Computed values

Zn10PbSn in I41/amd, (210) surface / r²SCAN (remark: perhaps lowered by a distortion) / surface energy σ: 0.45 J/m^2
chalcopyrite magnesium silicon phosphide / HSE06 / enthalpy of formation: -0.50 eV per atom
vanadium disilicide in I4/mmm / GGA-PBEsol / mass density: 4.74 g/cm^3 / E_compound − E_competing phases: 68 meV per atom / Fermi-level density of states: 0.40 per eV per atom; vs expt.: VSi2 (C40, P6222): density = 4.71 g/cm³ (calculated from X-ray cell)
YScTi in P6_3/mmc / r²SCAN / modulus of rigidity (G): 28 GPa / E: 72 GPa
CaGa2Si2As2 in R-3m / r2SCAN+rVV10 / mass density: 4.19 g/cm^3 / E_compound − E_competing phases: 9 meV per atom / cohesive energy per atom: 3.98 eV per atom
titanium(IV) pyrophosphate in Fdd2 / r2SCAN+rVV10 / mass density: 2.92 g/cm^3 / E_compound − E_competing phases: 99 meV per atom / cohesive energy per atom: 5.82 eV per atom; vs expt.: TiP2O7 (cubic, Pa-3): density = 3.106 g/cm³ (x-ray data)
LuB2C2 in P4/mbm / r²SCAN / incompressibility: 193 GPa
Li2CuSb in Cmcm / r²SCAN / incompressibility: 39 GPa
Ti2NiAl4Si in Pmmm / GGA-PBEsol / modulus of rigidity (G): 83 GPa / E: 204 GPa
Na4CdP2 in I2_12_12_1 / r2SCAN+rVV10 / net magnetization: 0.00 μB/atom
ordered Hf0.5Zr1.5O3S in Pcca / r²SCAN / incompressibility: 185 GPa
LaCrTeO6 in P-31c / Boltzmann equation in r2SCAN+U (remark: without scattering by spins) / ratio of maximum to minimum directional lattice thermal conductivity at 300 K from the Boltzmann transport equation with r2SCAN+U: 1.37 / κ_lat along the lowest-conductivity axis (T = 300 K, BTE, r²SCAN+U): 6.27 W/m·K / r2SCAN+U direction-averaged lattice thermal conductivity κL at 300 K: 7.80 W/m·K
InSb2S4Cl in C2/m / r2SCAN+rVV10 (remark: without LO-TO splitting) / highest phonon wavenumber at q = 0 (without LO–TO splitting): 306 cm⁻¹
MgHgAs8 in C2221 / r²SCAN / net magnetization: 0.00 μB/atom
Pb(CN)I in P3m1 / optB86b-vdW / mean atomic volume: 28.9 Å³ per atom
ordered Ba0.25Sr0.75MnO3 in R-3m / derived from displacements and Berry phases for the dielectric response (r2SCAN) / mean infrared-active phonon frequency: 104 cm⁻¹